[HSE06@PBE] ZnSiCS, thin film exposing the (11-20) face, about 8 Å thick (on the ordered crystal's own axes), with Te for the outermost S: electron affinity = 3.54 eV
[DFT-PBEsol] In2AlSb2As (space group P3m1), (11-20) surface, 4.4 Å film: electron affinity = 3.70 eV
[DFT-r2SCAN] SnGeSb2Te5 (space group Cm), (010) slab, 12.4 Å film: electron affinity = 4.06 eV
[DFT-PBE] RbLiS (space group P4/nmm), (100) slab, 13.1 Å film: electron affinity = 1.53 eV
[DFT-r2SCAN] Bi4SeTe5, two-dimensional crystal: electron affinity = 4.38 eV
[PW91] rutile-type silica, (001) slab, 8.1 Å film: electron affinity = 4.50 eV [experiment: SiO2 (amorphous): electron affinity 0.9 eV (300 K, approximate)]
[revPBE+D3] InGaSeTe, two-dimensional crystal (remark: doubtful): electron affinity = 4.22 eV
[DFT-PBE] SiGe (space group Cm), (010) surface, 7.9 Å film, hydrogen-capped: electron affinity = 3.44 eV